Calculated properties

crystal	system	functional	remark	result
non-crystalline SiO$_{2}$ carrying 4.1 OH per nm² of surface	O atom (in a molecule with no bond to the surface; bonded to 2 H; accepting an H bond from O, donating an H bond to O) of intact adsorbed H2O, coverage 0.69 per nm²	PBEsol ΔSCF on r²SCAN+rVV10 geometries	its lab check passed, but had no case like this; one small patch, and a learned potential made the glass; the surface is metastable, as it has a lower form	O 1s BE (vs. E$_{vac}$ of the adsorbate-free surface, one-point calibration to experiment) 539.09 eV; O 1s relative binding energy (substrate line set to zero) 0.93 eV
amorphous Al$_{2}$O$_{3}$ bearing 7.2 fluorine atoms per square nanometer	surface O atom (bonded to 2 Al; 1.9 Å below the adsorbate-free surface's top heavy atom) beside intact adsorbed InMe3, coverage 0.90 per nm²	HSE06 ΔSCF on r²SCAN+rVV10 geometries	its lab check passed, but had no case like this; one small patch, and a learned potential made the glass; the surface is metastable, as it has a lower form; at best metastable, as a reacted form is lower; a bond of the surface opens	O 1s BE (vs. E$_{vac}$ of the adsorbate-free surface, one-point calibration to experiment) 536.15 eV; O 1s relative binding energy (substrate line set to zero) -1.57 eV
($\bar{1}$11)-oriented monoclinic HfO$_{2}$ after surface hydroxylation (2.3 × 10¹⁴ terminal and 2.3 × 10¹⁴ bridging OH groups/cm²)	O atom (in C13H17HfO; bonded to C and Hf, and to Hf of the surface) of the adsorbed product of the step O-H* + Hf(MeCp)2Me(OMe) → O-Hf(MeCp)2(OMe)* + CH4, coverage 0.76 per nm²	r²SCAN ΔSCF on r²SCAN+rVV10 geometries	its lab check passed, but had no case like this; the product may have lower forms	O 1s BE (vs. E$_{vac}$ of the adsorbate-free surface, one-point calibration to experiment) 536.89 eV; O 1s relative binding energy (substrate line set to zero) 1.69 eV; initial-state part of BE(O 1s) − BE(substrate O 1s) 1.03 eV; core-hole screening contribution to the O 1s BE shift relative to the substrate signal 0.66 eV